Computed values

At the DFT (LDA) level, orthorhombic ordered Ta₀.₅Nb₁.₅Au in Amm2 shows an electronic density of states near the Fermi level (within about 0.2 eV) of 0.652 states/eV per atom.
At the DFT-PBEsol level, rhombohedral InAuPtBa in R3m shows a mean atomic volume of 25.8 A^3/atom.